We ran r2SCAN+rVV10 on the etch step (*Ge)2(*GeH)Ge• + HCl(g) → (*Ge)2(*GeH)GeCl + H(g) (the dangling bond taking Cl from HCl) on Ge(100)-2×1 with the dangling bond of every dimer atom saturated by one H (1.28 nm² cell) and found that its Ge-Cl distance at the transition state (a bond that the reaction forms) is 2.27 Å, its chlorine–hydrogen separation in the transition state for the bond that breaks is 1.89 Å and its lower bound on the imaginary frequency of the transition state is 455 cm-1.